the gas-phase dissociative ionization e⁻ + BH3(thf) → BH3⁺ + THF + 2 e⁻ (thf: tetrahydrofuran) was studied in r²SCAN-D4//ωB97X-D3(BJ) (remark: not checked against measurements), where its thermodynamic energy threshold E_thr at 0 K equals 12.61 eV.

Within r2SCAN, interstitial H in the Si4O5N2/Si(001) interface region (0.5 Å on the Si side of interface 2, coordinated by 1 N at charge +1 and by 1 Si at charge -1) (remark: one site in one model; its depth differs with its charge; the same calculation in HSE06 missed its lab check) is found to have an effective correlation energy U_eff at charge state 0 of -0.62 eV.

gaseous Zn(dmae) (name: (2-dimethylaminoethoxo)zinc) was studied in binary-encounter-Bethe (BEB) theory on Hartree-Fock orbitals with an ωB97M-V threshold (remark: not checked against measurements), where its total electron-impact ionization cross section Q_ion(8 eV) equals 0.236 Å², its total electron-impact ionization cross section Q_ion(10 eV) equals 0.663 Å², its total electron-impact ionization cross section Q_ion(12 eV) equals 1.29 Å², its total electron-impact ionization cross section Q_ion(15 eV) equals 2.51 Å², its total electron-impact ionization cross section Q_ion(20 eV) equals 5.50 Å² and its total electron-impact ionization cross section Q_ion(30 eV) equals 10.4 Å².

The (110) APB in AlAs [F-43m, no. 216] (offset in-plane from the ideal structure, free-hole density nh = 2×10²⁰/cm³) was studied in PBEsol on r²SCAN geometries (remark: not checked against measurements), where its fault energy per unit area equals 816 mJ/m².

Pt5Sr [P6/mmm, no. 191] (crystal structure from r2SCAN) was studied in r²SCAN + Boltzmann transport with a constant mean free path (remark: not checked against measurements), where its three-axis average of the transverse orbital MR at a field-mean free path product of 100 T nm equals 2.5 %, its three-axis average of the transverse orbital MR at a field-mean free path product of 1000 T nm equals 51 %, its longitudinal orbital magnetoresistance Δρ/ρ at Bℓ = 100 T nm, averaged over three axes equals 0.99 % and its longitudinal orbital magnetoresistance Δρ/ρ at Bℓ = 1000 T nm, averaged over three axes equals 12 %.

Within PBEsol ΔSCF on r²SCAN+rVV10 geometries, a C atom (in C8H10O2Ru; bonded to 2 H, C and Ru; one of 2 alike) of the adsorbed product of the step Ru(dmbd)(CO)3 → Ru(dmbd)(CO)2* + CO* (dmbd = 2,3-dimethylbutadiene) on clean (111) surface of platinum (surface coverage 0.94 nm⁻²) (remark: its lab check passed, but had no case like this; the program warned about the relaxation's electronic state; the product may have lower forms) is found to have a BE(C 1s) relative to the Fermi edge with single-line experimental calibration of 283.41 eV.

Within DD-PBE0 on HSE06 geometries, the V_O–V_O center in ordered Hf0.5Zr0.5O2 [Pc, no. 7] (polar orthorhombic phase, Hf and Zr in alternate (001) planes, charge -1, spin 1/2, on the O site with 2 Hf and 2 Zr at a mean 2.19 Å and the O site with 2 Hf and 2 Zr at a mean 2.19 Å, about C1 symmetry, nucleus: Zr with 6 O at 2.07 to 2.24 Å, 3.4 Å from the atom with the most spin) (remark: hardly checked against measurements for such a metal; this charge is never the stable one; the orbital term is left out, and may be large; the isotropic part lacks core polarization) is found to have an anisotropic component (A∥ − A_iso)/2 of the ⁹¹Zr hyperfine tensor of -2.36 MHz.

interstitially dissolved fluorine just under the stepped (321) face of molybdenum (adsorbate density 5.4 F nm⁻² (3/cell), lowest-energy position of the weakest-bound atom for depths from 2.15 to 4.3 Å, remaining adsorbates on the surface) was studied in rev-vdW-DF2, where its vibrational wavenumber of F in the frozen host (lowest of its three modes) equals 334 cm^-1, its median of the three fluorine vibration frequencies in the rigid-lattice approximation equals 508 cm^-1 and its F vibrational frequency (highest of three modes, frozen lattice) equals 538 cm^-1.